DFT results

At the r2SCAN level, hexagonal PaIr3B2 in P6/mmm shows a DOS at the Fermi level of 0.24 per eV per atom. At the r2SCAN level, monoclinic KNi2As2 in C2/m shows a DOS at the Fermi level of 0.33 per eV per atom.